Calculated properties

With LDA, we obtain for Hf4Se3STe4 in Cm (remark: doubtful: it includes the strain energy of another functional's geometry) a ΔE$_{mix}$ vs. P2/m HfSTe and P2/m HfSeTe of 1.014 meV per atom.